compound  symmetry  functional  result
Bi2Ca2Eu2O  #139  r2SCAN+rVV10  d_NN(Eu–O) 2.42 Å; d_NN(Ca–O) 2.77 Å; d_NN(Ca–Bi) 3.20 Å
La6S2Se3Te  #12  r2SCAN+rVV10  d_NN(La–S) 2.93 Å; d_NN(La–Se) 2.95 Å; d_NN(La–Te) 3.13 Å
GePTe2Y4  #10  r2SCAN+rVV10  d_NN(Y–P) 2.84 Å; d_NN(Y–Ge) 2.85 Å; d_NN(Y–Te) 3.12 Å
Ba2O5Ti2  #74  r2SCAN+U  d_NN(Ti–O) 1.89 Å; d_NN(Ba–O) 2.74 Å
H4K2N2O2Si  #14  DFT-r2SCAN  d_NN(N–H) 1.01 Å; d_NN(Si–O) 1.61 Å; d_NN(K–O) 2.71 Å
Hf2Co4Ga3  C2/m  DFT-r2SCAN  d_NN(Co–Ga) 2.40 Å; d_NN(Hf–Co) 2.56 Å
C16H8Cl2N2O2S2  #2  r2SCAN+rVV10  d_NN(H–N) 1.03 Å; d_NN(C–H) 1.08 Å; d_NN(C–O) 1.25 Å; d_NN(C–N) 1.35 Å; NN C–C separation 1.38 Å; d_NN(C–Cl) 1.74 Å
Ag2Au5Pt2  #2  DFT-r2SCAN  d_NN(Ag–Au) 2.85 Å; d_NN(Pt–Au) 2.85 Å
Nb5Ta2Ti  #139  DFT-r2SCAN  d_NN(Ta–Nb) 2.84 Å; NN Nb–Nb separation 2.86 Å; d_NN(Ti–Nb) 2.86 Å
Rb2As2P  Fmmm  r2SCAN+rVV10  d_NN(As–P) 2.28 Å; d_NN(Rb–As) 3.52 Å
Nb2TaW2  #63  DFT-r2SCAN  d_NN(Nb–W) 2.77 Å; d_NN(Ta–W) 2.77 Å
Al2CuSc4Zn  #166  DFT-r2SCAN  d_NN(Sc–Cu) 2.85 Å; d_NN(Sc–Al) 2.88 Å; d_NN(Sc–Zn) 2.91 Å